First-principles data

When an O atom (bonded to 1 In, 2 Ga and 1 Zn at 1.89 to 2.19 Å) in amorphous mixed oxide of indium, gallium and zinc in the atomic proportions 2:3:1 (defect-free quenched configuration #5) is calculated with HSE06 on r2SCAN geometries (remark: such values missed their lab check; a learned potential made the glass), the ¹⁷O quadrupole coupling C_Q (eQV_zz/h) is 4.37 MHz.
When an O atom (bonded to 1 In and 3 Zn; 3.43 Å from the defect) at interstitial H (charge -1; as a hydroxyl; nearest metals Zn at 2.5 Å, Zn at 2.7 Å, In at 2.8 Å, Zn at 2.8 Å and In at 3.1 Å) in indium zinc oxide (amorphous, 1 In per 2 Zn) is calculated with LAK on r2SCAN geometries (remark: such values missed their lab check; a learned potential made the glass; it may ionize in a larger cell; metals trap two of the electrons, and in HSE06 such forms are almost never as stable as charge +1; includes a lasting rearrangement of the glass), the ¹⁷O quadrupole coupling C_Q (eQV_zz/h) is -1.16 MHz.
We ran LAK on r2SCAN geometries on an O atom (bonded to 1 In and 2 Ga; 3.12 Å from the defect) at interstitial H (charge -1; as H on metal; nearest metals Ga at 1.5 Å, Ga at 2.3 Å, Ga at 2.9 Å, Ga at 3.3 Å and In at 3.4 Å) in amorphous In-Ga oxide (In:Ga = 1:5) (remark: such values missed their lab check; a learned potential made the glass; usually not the lowest form at this charge) and found that its ¹⁷O quadrupole coupling C_Q (eQV_zz/h) is 4.35 MHz.
We ran DFT-r2SCAN on an O atom (bonded to 2 Ga and 1 Zn; 3.65 Å from the defect) at an O vacancy (charge 0; the missing O was bonded to 3 Ga; nearest metals Ga at 1.2 Å, Ga at 1.7 Å, Ga at 2.6 Å, Ga at 3.1 Å and Ga at 3.1 Å) in amorphous Ga-Zn oxide (Ga:Zn = 5:1) (remark: such values missed their lab check; a learned potential made the glass; includes a lasting rearrangement of the glass) and found that its ¹⁷O quadrupole coupling C_Q (eQV_zz/h) is 5.36 MHz and its electric field gradient asymmetry parameter is 0.36.